Q: What does HSE06 on r2SCAN geometries give for an O atom (bonded to 2 In and 1 Ga at 1.85 to 2.16 Å) in amorphous InGaZnO4 of low density (4.75 g/cm³) (defect-free, quenched sample 7) (remark: such values missed their lab check; a learned potential made the glass)?
A: The nuclear quadrupole coupling constant C_Q of ¹⁷O is 5.50 MHz.

Q: What does DFT (r2SCAN) give for an O atom (bonded to 2 Ga and 2 Zn; 2.75 Å from the defect) at interstitial H (charge -1; as H on metal; nearest metals Zn at 1.6 Å, Ga at 2.6 Å, Zn at 2.6 Å, Zn at 3.0 Å and Ga at 3.1 Å) in amorphous oxide of Ga and Zn in the atomic ratio 1:1 (remark: such values missed their lab check; a learned potential made the glass; usually not the lowest form at this charge)?
A: The nuclear quadrupole coupling constant C_Q of ¹⁷O is -3.63 MHz and the electric-field-gradient (EFG) asymmetry η is 0.30.

Task: estimate the LAK on r2SCAN geometries result for an O atom (bonded to 2 In, 1 Ga and 1 Zn; 2.64 Å from the defect) at an O vacancy holding one H (charge +1; as H on metal; the missing O was bonded to 3 In and 1 Ga; nearest metals Ga at 1.7 Å, In at 2.3 Å, In at 2.6 Å, In at 2.7 Å and In at 3.3 Å) in amorphous InGaZnO_x (In/Ga/Zn molar ratio 3/1/1) (remark: such values missed their lab check; a learned potential made the glass; the sign means little, as η is near 1).
Answer: nuclear quadrupole coupling constant C_Q of ¹⁷O -1.15 MHz

Q: What does DFT (r2SCAN) give for an O atom (bonded to 1 In, 1 Ga and 1 Zn; 3.31 Å from the defect) at interstitial H (charge -1; as H on metal; nearest metals Zn at 1.8 Å, In at 1.9 Å, Zn at 2.9 Å, Ga at 3.0 Å and Zn at 3.2 Å) in amorphous InGaZnO_x (In/Ga/Zn molar ratio 1/1/2) (remark: such values missed their lab check; a learned potential made the glass; usually not the lowest form at this charge)?
A: The nuclear quadrupole coupling constant C_Q of ¹⁷O is 4.80 MHz and the electric-field-gradient (EFG) asymmetry η is 0.22.